DFT results

## ordered Cs0.75Na0.25Au (space group Pmmn, No. 59)
DFT-r2SCAN results
enthalpy of formation: -0.26 eV per atom

## KNbOF3 (space group P4mm, No. 99)
DFT-PBEsol results
W (frontier d-orbital bandwidth): 1.82 eV
largest hopping integral in the frontier d bands: 0.226 eV
variation in orbital energy among the frontier d orbitals: 0.00 eV

## Sr2BN2Br (space group R-3m, No. 166)
DFT-r2SCAN results
calculated direct band gap: 3.31 eV

## Ni2TiO4 (space group Cmmm)
DFT-r2SCAN results
calculated direct band gap: 2.35 eV

## SrPd2Ge2 (space group I4/mmm, No. 139)
DFT-PBEsol results
volume per atom: 19.4 Å³ per atom

## Ca3Al2P4 (space group C2/c, No. 15)
DFT-HSE06 results
calculated direct band gap: 1.93 eV

## AcCuCl4 (space group P-6, No. 174)
r2SCAN+rVV10 results
enthalpy of formation: -2.14 eV per atom

## T2-MgAl2C2
r2SCAN+rVV10 results
crystal density: 2.99 g/cm^3
formation energy with respect to competing phases: -40 meV atom⁻¹
cohesive energy E_c: 5.14 eV per atom

## Na2Yb7As6 (space group R-3, No. 148)
DFT-PBE results
volume per atom: 26.2 Å³ per atom

## LiLa2Mg (space group Fm-3m)
DFT-r2SCAN results
enthalpy of formation: 0.00 eV per atom

## fcc Ir (space group Fm-3m)
DFT-r2SCAN results
enthalpy of formation: 0.00 eV per atom

## layered lithium chromite (space group R-3m, No. 166)
DFT-PBE results
crystal density: 4.29 g/cm^3
formation energy with respect to competing phases: -70 meV atom⁻¹
cohesive energy E_c: 5.07 eV per atom

## RbAg2F7 (space group Pnma)
DFT-HSE06 results
calculated E_gap: 2.52 eV

## SrCaCuO3 (space group Imm2, No. 44)
DFT-r2SCAN results
maximum local moment m_max: 0.46 μ_B
saturation magnetic polarisation J_s: 0.00 T
energy gain of the FM state over the most stable alternative spin configuration: -78 meV per magnetic atom

## CaRhF6 (space group R-3, No. 148)
DFT-r2SCAN results
calculated direct band gap: 0.51 eV

## Sc2Ni2Ga (space group Immm, No. 71)
DFT-r2SCAN results
bulk modulus: 120 GPa